Computed values

Q: What does r2SCAN give for Sr₂IrPdAl₄ (space group Amm2)?
A: The bulk resistivity times mean free path along the axis where the product is largest is 27.5 ×10⁻¹⁶ Ω m².

Q: What does r2SCAN give for NbZn₄ (space group Imma)?
A: The bulk resistivity times mean free path along the axis where the product is largest is 28.1 ×10⁻¹⁶ Ω m².

Q: What does r2SCAN give for Ba₅AuIn₄ (space group P4/mmm)?
A: The bulk resistivity times mean free path along the axis where the product is largest is 35.8 ×10⁻¹⁶ Ω m².

Task: estimate the r2SCAN result for Zr₂Al₃Si₂ (space group C2/m).
Answer: bulk resistivity times mean free path along the axis where the product is largest 18.2 ×10⁻¹⁶ Ω m²

Q: What does r2SCAN give for ScHf5Ir6 (space group Immm)?
A: The bulk resistivity times mean free path along the axis where the product is largest is 20.5 ×10⁻¹⁶ Ω m².

Q: What does r2SCAN give for Ta₃H₂ (space group C2/m)?
A: The bulk resistivity times mean free path along the axis where the product is largest is 13.8 ×10⁻¹⁶ Ω m².

Task: estimate the r2SCAN result for Y6Pd2Au (space group Immm).
Answer: bulk resistivity times mean free path along the axis where the product is largest 46.7 ×10⁻¹⁶ Ω m²

Task: estimate the r2SCAN result for Y₄Mg₇Si₆ (space group C2/m).
Answer: bulk resistivity times mean free path along the axis where the product is largest 56.0 ×10⁻¹⁶ Ω m²